Calculated properties

r2SCAN+rVV10 gives the reaction ZrCp(NMe2)3 → Zr(C5H5)(NMe2)2* + NMe2* (ZrCp(NMe2)3 = (cyclopentadienyl)tris(dimethylamido)zirconium) at a full inhibitor layer of butanethiol (bound by BuSH → C4H9S* + ½ H2; 5.6 per nm²), less one molecule per cell, on bare (100) face of TiN (surface cell area 1.78 nm²) (remark: not checked against measurements; from a constrained structure, not a true saddle; its electronic state is in doubt; the inhibitors move aside, over an unknown barrier; the reference layer relaxed to a lower form) an activation energy from the adsorbed state of 5.40 eV.
transition-state theory on HSE06-D3(BJ)//r2SCAN+rVV10 predicts that the reaction Ru(PhEt)(Et-chd) → Ru(PhEt)* + Et-chd (with further changes of bonds; Ru(PhEt)(Et-chd) = (1-ethyl-1,4-cyclohexadiene)(ethylbenzene)ruthenium) on (101) face of α-cristobalite (SiO$_{2}$) bearing 4.9 silicon–hydrogen bonds per square nanometer (supercell area 1.63 nm², p$_{gas}$ = 10 Pa) (remark: r2SCAN+rVV10 missed its lab check on sticking probabilities; a lower path may exist; an upper limit; from a constrained structure, not a true saddle; with estimated vibrations) has an Arrhenius activation energy of the reaction from the adsorbed state at 250 °C of 1.48 eV, a base-10 logarithm of the unimolecular rate constant from the adsorbed state in s⁻¹ at 250 °C of -0.8 and a log10 of the reaction probability per surface collision at 250 °C of -11.7.
transition-state theory on r2SCAN+rVV10 predicts that the reaction O-[C6H11]* + Hf(NMe2)4 → O-Hf(NMe2)3* + [C6H11]NMe2* (Hf(NMe2)4 = tetrakis(dimethylamido)hafnium) at a full inhibitor layer of 3-hexyne (bound by hexyne + H* → C6H11*; 2.8 per nm²), less one molecule per cell, on w-CoO(0001) with a bridging OH density of 5.7 × 10¹⁴ cm⁻² (Co native oxide model) (supercell area 1.40 nm², p$_{gas}$ = 10 Pa) (remark: not checked against measurements; an unconfirmed saddle; the product can fall back, so it assumes a further step that takes 1 s; with estimated vibrations) has a log10 of the site-normalised net rate (s⁻¹) at 150 °C, parallel reactions not considered of -13.7, a log10 of the site-normalised net rate (s⁻¹) at 250 °C, parallel reactions not considered of -14.1 and a log10 of the site-normalised net rate (s⁻¹) at 350 °C, parallel reactions not considered of -15.3.
transition-state theory on rev-vdW-DF2//r2SCAN+rVV10 (no better than guessing on published processes) gives the initial uptake of tricarbonyl(trimethylenemethane)ruthenium with no inhibitor on Si0.5Ge0.5(100), with OH on each dimer's Si and H on its Ge, on alternate sides of the row versus amorphous SiO2 with 4.1 OH per nm² (precursor at 10 Pa) (remark: this method missed its lab check on sticking probabilities; first steps on ideal surfaces, not a film's selectivity; one patch of a glass that a learned potential made; the limits are for a further step that takes 1 s or no time; the reference surface relaxed to a lower form; the slab has a lower form; this approach missed its lab check on selectivity; uptake on hydroxylated SiGe is rough) a lower limit of log10 of the uptake rate on hydroxylated SiGe over that on SiO2 (150 °C) of -4.5, a lower limit of log10 of the uptake rate on hydroxylated SiGe over that on SiO2 (250 °C) of -6.3, a lower limit of log10 of the uptake rate on hydroxylated SiGe over that on SiO2 (350 °C) of -6.4, a upper limit of log10 of the uptake rate on hydroxylated SiGe over that on SiO2 (150 °C) of -2.8, a upper limit of log10 of the uptake rate on hydroxylated SiGe over that on SiO2 (250 °C) of -0.1 and a upper limit of log10 of the uptake rate on hydroxylated SiGe over that on SiO2 (350 °C) of 2.0.
transition-state theory on rev-vdW-DF2//r2SCAN+rVV10 gives the reaction [C5H15NSi]* + HfCl4 → [C5H15NSi]·HfCl4 at a full inhibitor layer of (dimethylamino)trimethylsilane (bound by SiMe3(NMe2) → SiMe3(NMe2)*; 0.9 per nm²) on amorphous Al$_{2}$O$_{3}$ with a surface F density of 7.2 nm⁻² (supercell area 1.11 nm², p$_{gas}$ = 10 Pa) (remark: not checked against measurements; one patch of a glass that a learned potential made; the slab has a lower form; with estimated vibrations) a base-10 logarithm of the unimolecular rate constant from the adsorbed state in s⁻¹ at 250 °C of -9.4.
transition-state theory on r2SCAN+rVV10 gives the reaction MoOF3* + H2 → MoHOF2* + HF on amorphous HfO$_{2}$ with 6.7 OH per nm², carrying the product of O-H* + MoOF$_{4}$ → O-MoOF$_{3}$* + HF (supercell area 1.19 nm², p$_{gas}$ = 10 Pa) (remark: not checked against measurements; an unconfirmed saddle; one patch of a glass that a learned potential made; the precursor's own reaction is doubtful; with estimated vibrations) a log10 of the site-normalised net rate (s⁻¹) at 150 °C, parallel reactions not considered of -12.7, a log10 of the site-normalised net rate (s⁻¹) at 250 °C, parallel reactions not considered of -9.2, a log10 of the site-normalised net rate (s⁻¹) at 350 °C, parallel reactions not considered of -6.9 and a log10 of the site-normalised net rate (s⁻¹) at 450 °C, parallel reactions not considered of -5.2.
transition-state theory on rev-vdW-DF2//r2SCAN+rVV10 gives MoF6 adsorbed on a full inhibitor layer of butylphosphonic acid (bound by BuPO3H2 → PC4H10O3* + ½ H2; 5.4 per nm²), less one molecule per cell, on W(110) (clean surface) (surface cell area 1.48 nm²) (remark: not checked against measurements; the reference layer relaxed to a lower form; with estimated vibrations) an activation energy of non-dissociative desorption at 400 °C (Arrhenius) of 2.64 eV, a log10 k$_{des}$ (k$_{des}$ in s⁻¹) for desorption of the intact molecule at 250 °C of -8.9, a log10 k$_{des}$ (k$_{des}$ in s⁻¹) for desorption of the intact molecule at 400 °C of -3.2 and a log10 k$_{des}$ (k$_{des}$ in s⁻¹) for desorption of the intact molecule at 550 °C of 0.4.
optB88-vdW//r2SCAN+rVV10 predicts that the reaction Hf(NMe2)4 → C8H23HfN4* + H* (by C-H scission, on the surface's metal atoms; Hf(NMe2)4 = tetrakis(dimethylamido)hafnium) at a full inhibitor layer of aniline (bound by aniline → C6H6N* + ½ H2; 3.9 per nm²) on pristine cubic TaN(100), distorted (surface cell area 1.54 nm²) (remark: not checked against measurements; a product has no bond to the surface, and might desorb; its electronic state is in doubt; the ideal slab's distortion is peculiar to this cell) has a reaction energy with the products still adsorbed, referenced to the separated reactants of -0.44 eV.
r2SCAN+rVV10 gives H2 adsorbed on Si(100)-(2×1), with one H on each dimer atom, carrying the product of Mo(MeCp)(CO)2(NO) → Mo(MeCp)(CO)(NO)* + CO (surface cell area 1.18 nm²) (remark: not checked against measurements) a molecular adsorption energy (negative if bound) of -0.06 eV.
transition-state theory on r2SCAN+rVV10 predicts that the reaction [C5HF6O2]* + HfCl4 → Cl* + [C5HF6O2]HfCl3* at a full inhibitor layer of hexafluoroacetylacetone (enol) (bound by Hhfac → C5HO2F6* + ½ H2; 2.7 per nm²) on Cu(111) (clean surface) (supercell area 1.48 nm², p$_{gas}$ = 10 Pa) (remark: not checked against measurements; a higher saddle may lie on the way; from a constrained structure, not a true saddle; the top may be a constrained point on the way into the layer; with estimated vibrations) has a log10 of the frequency factor for reaction of the adsorbed molecule in s⁻¹ at 250 °C of 12.7, a base-10 logarithm of the unimolecular rate constant from the adsorbed state in s⁻¹ at 250 °C of 7.1 and a log10 of the reaction probability per surface collision at 250 °C of -6.2.
transition-state theory on r2SCAN+rVV10 (no better than guessing on published processes) predicts that the initial uptake of dicobalt hexacarbonyl tert-butylacetylene with no inhibitor on clean Co(0001) vs. amorphous SiO$_{2}$ with 4.1 OH/nm² (precursor pressure of 10 Pa) (remark: this method missed its lab check on sticking probabilities; first steps on ideal surfaces, not a film's selectivity; one patch of a glass that a learned potential made; the limits are for a further step that takes 1 s or no time; the slab has a lower form; this approach missed its lab check on selectivity; uptake on Co(0001) may be too high; uptake on SiO2 is rough) has a lower bound on the base-10 logarithm of the uptake rate on Co(0001) relative to SiO$_{2}$ at 150 °C of 12.2 and an upper bound on log10 of the uptake-rate ratio, Co(0001) to SiO$_{2}$, at 150 °C of 13.6.
transition-state theory on rev-vdW-DF2//r2SCAN+rVV10 gives the reaction Ru(tmm)(CO)3 → C7H5O3Ru* + H* (by C-H scission; Ru(tmm)(CO)3 = tricarbonyl(trimethylenemethane)ruthenium) on bare WC(0001), ending in W (0.88 nm² cell, gas at 10 Pa) (remark: this method missed its lab check on sticking probabilities; the adsorbed molecule has a nearly broken bond; with estimated vibrations) an Arrhenius activation energy of the reaction from the adsorbed state at 250 °C of 0.48 eV and a base-10 logarithm of the unimolecular rate constant from the adsorbed state in s⁻¹ at 250 °C of 9.1.
transition-state theory on ωB97M-V//r2SCAN+rVV10 gives tricarbonyl(trimethylenemethane)ruthenium adsorbed on a full inhibitor layer of phenol (bound by phenol → C6H5O* + H*; 1.7 per nm²), less one molecule per cell, on a-Si$_{3}$N$_{4}$ slab terminated by NH$_{2}$ (4.3 nm⁻²) and NH (4.3 nm⁻²) (surface cell area 1.16 nm²) (remark: not checked against measurements; one patch of a glass that a learned potential made; the slab has a lower form; with estimated vibrations) an activation energy of non-dissociative desorption at 250 °C (Arrhenius) of 0.70 eV, a log10 k$_{des}$ (k$_{des}$ in s⁻¹) for desorption of the intact molecule at 150 °C of 9.1, a log10 k$_{des}$ (k$_{des}$ in s⁻¹) for desorption of the intact molecule at 250 °C of 10.8 and a log10 k$_{des}$ (k$_{des}$ in s⁻¹) for desorption of the intact molecule at 350 °C of 11.8.
rev-vdW-DF2//r2SCAN+rVV10 gives the reaction C2H3O2* + H2O → AcOH + OH* at a full inhibitor layer of acetic acid (bound by AcOH + OH* → C2H3O2* + H2O; 4.1 per nm²) on a-MoO$_{3}$ with 4.1 OH/nm² (Mo native oxide model) (surface cell area 1.46 nm²) (remark: r2SCAN+rVV10 missed its lab check on layers' densities and losses; one patch of a glass that a learned potential made) an overall reaction energy, separated reactants to separated products of -0.43 eV.
rev-vdW-DF2//r2SCAN+rVV10 predicts that the reaction C4H9S* + H* → BuSH at a full inhibitor layer of butanethiol (bound by BuSH + OH* → C4H9S* + H2O; 5.8 per nm²) on hexagonal La$_{2}$O$_{3}$(0001) surface with a hydroxyl density of 10.0 OH/nm² (surface cell area 1.20 nm²) (remark: r2SCAN+rVV10 missed its lab check on layers' densities and losses; the slab has a lower form; the surface has many forms, and lower ones may exist) has a reaction barrier of 0.69 eV, a reaction energy to the adsorbed products of 0.59 eV, a reaction energy including product desorption of 1.28 eV and a gaseous product desorption energy of 0.69 eV.
ωB97M-V//r2SCAN+rVV10 predicts that the reaction Ge-H* + SnCl4 → Ge-SnCl3* + HCl on Ge(100)-(2×1), with one H on each dimer atom (1.28 nm² cell) (remark: r2SCAN+rVV10 missed its lab check on barriers; an approximate top, which may be no true saddle) has an E$_{TS}$ relative to the separated reactants of 0.90 eV.
transition-state theory on optB88-vdW//r2SCAN+rVV10 gives MoCl5 adsorbed on a full inhibitor layer of (dimethylamino)trimethylsilane (bound by SiMe3(NMe2) + H* → SiC3H9* + C2H7N; 3.3 per nm²), less one molecule per cell, on Si$_{0.5}$Ge$_{0.5}$(100) with OH on each dimer's Si and H on its Ge, on alternate sides of the row (surface cell area 1.22 nm²) (remark: not checked against measurements; an electron may have moved between the precursor and the surface; one random arrangement of the alloy; with estimated vibrations) an activation energy of non-dissociative desorption at 400 °C (Arrhenius) of 1.16 eV, a log10 k$_{des}$ (k$_{des}$ in s⁻¹) for desorption of the intact molecule at 250 °C of 5.2, a log10 k$_{des}$ (k$_{des}$ in s⁻¹) for desorption of the intact molecule at 400 °C of 7.7 and a log10 k$_{des}$ (k$_{des}$ in s⁻¹) for desorption of the intact molecule at 550 °C of 9.3.
r2SCAN+rVV10 gives tricarbonyl(2,3-dimethylbutadiene)ruthenium adsorbed on H-covered Ru(0001) (1 ML, fcc sites) (surface cell area 1.01 nm²) a d(H_ads–Ru_surf), shortest of 3.08 Å and a total Bader charge of the adsorbed molecule of 0.00 e.
transition-state theory on r2SCAN+rVV10 gives the reaction O-[C5H13O2Si]* + MoCl5 → O-MoCl4* + [C5H13O2Si]Cl at a full inhibitor layer of trimethoxy(propyl)silane (bound by Si(nPr)(OMe)3 + H* → SiC5H13O2* + CH4O; 2.0 per nm²), less one molecule per cell, on amorphous WO3 with 4.1 OH per nm² (a model of tungsten's native oxide) (1.46 nm² cell, gas at 10 Pa) (remark: not checked against measurements; an unconfirmed saddle; one patch of a glass that a learned potential made; with estimated vibrations) a log10 of the frequency factor for reaction of the adsorbed molecule in s⁻¹ at 400 °C of 13.2 and a base-10 logarithm of the unimolecular rate constant from the adsorbed state in s⁻¹ at 400 °C of 2.0.
transition-state theory on optB88-vdW//r2SCAN+rVV10 predicts that (dimethylamino)trimethylsilane adsorbed on Rh(111) (clean surface) (supercell area 0.99 nm², p$_{gas}$ = 10 Pa) (remark: not checked against measurements; its electronic state is in doubt; r2SCAN+rVV10's magnetism here may be an artefact) has a log10 θ$_{mol}$,eq (fractional, non-reactive) at 250 °C of -2.8.
transition-state theory on optB88-vdW//r2SCAN+rVV10 (no better than guessing on published processes) gives the initial uptake of bis(acetylacetonato)dicarbonylruthenium with no inhibitor on pristine TiN(100) compared to amorphous Si$_{3}$N$_{4}$ bearing NH$_{2}$ (4.3 nm⁻²) and NH (4.3 nm⁻²) (precursor pressure of 10 Pa) (remark: r2SCAN+rVV10 missed its lab check on sticking probabilities; first steps on ideal surfaces, not a film's selectivity; one patch of a glass that a learned potential made; the slab has a lower form; this approach missed its lab check on selectivity; uptake on Si3N4 may be too low; uptake on TiN(100) may be too high) a base-10 logarithm of the TiN(100)-to-Si$_{3}$N$_{4}$ uptake rate ratio at 150 °C of 11.7, a base-10 logarithm of the TiN(100)-to-Si$_{3}$N$_{4}$ uptake rate ratio at 250 °C of 10.1 and a base-10 logarithm of the TiN(100)-to-Si$_{3}$N$_{4}$ uptake rate ratio at 350 °C of 9.0.
rev-vdW-DF2//r2SCAN+rVV10 predicts that the reaction O-H* + Mo(NMe2)4 → O-Mo(NMe2)3* + HNMe2 (Mo(NMe2)4 = tetrakis(dimethylamido)molybdenum) on disordered RuO2 layer on Ru(0001), with 3.8 OH per nm² (a model of ruthenium's native oxide) (1.57 nm² cell) (remark: not checked against measurements; its electronic state is in doubt; one patch of a glass that a learned potential made) has a reaction energy with the products still adsorbed, referenced to the separated reactants of -3.57 eV, an overall reaction energy, separated reactants to separated products of -3.14 eV, a ΔE$_{rxn}$ (separated reactants → separated products, surface annealed) of -3.43 eV and a gaseous product desorption energy of 0.43 eV.
transition-state theory on optB88-vdW//r2SCAN+rVV10 (no better than guessing on published processes) gives the initial uptake of tricarbonyl(2,3-dimethylbutadiene)ruthenium with no inhibitor on bare Ru(0001) versus amorphous Si2N2O with 1.7 NH2, 3.4 OH and 3.4 NH per nm² (precursor at 10 Pa) (remark: r2SCAN+rVV10 missed its lab check on sticking probabilities; first steps on ideal surfaces, not a film's selectivity; one patch of a glass that a learned potential made; the slab has a lower form; this approach missed its lab check on selectivity; uptake on Ru(0001) may be too high) a lg of the substrate-to-substrate uptake rate ratio, Ru(0001) divided by Si$_{2}$N$_{2}$O, T = 150 °C of 14.3, a lg of the substrate-to-substrate uptake rate ratio, Ru(0001) divided by Si$_{2}$N$_{2}$O, T = 250 °C of 12.6 and a lg of the substrate-to-substrate uptake rate ratio, Ru(0001) divided by Si$_{2}$N$_{2}$O, T = 350 °C of 11.4.
r2SCAN+rVV10 predicts that the reaction MoCl5 → MoCl4* + Cl* at a full inhibitor layer of (dimethylamino)trimethylsilane (bound by SiMe3(NMe2) → SiC5H14N* + H*; 2.7 per nm²) on bare CoSi2(111), ending in a Si-Co-Si trilayer (1.10 nm² cell) (remark: includes a rearrangement of the surface; other bonds change too; the inhibitors move aside, over an unknown barrier) has a Mo–Cl distance between the reacting atoms in the transition state of 3.51 Å, a Mo–Si distance between the reacting atoms in the transition state of 5.61 Å and a Cl–Si distance between the reacting atoms in the transition state of 2.15 Å.